First-principles data

Formula	Symmetry	System	Method	Mean atomic volume [Å^3/atom]
Al₃GaSb₂Bi₂	Fmm2	-1% uniaxial strain parallel to [010]	HSE06	30.4